Simulation summary

Ca2LaMn3O9 (space group Pnma) | HSE06 | theoretical electronic band gap 0.00 eV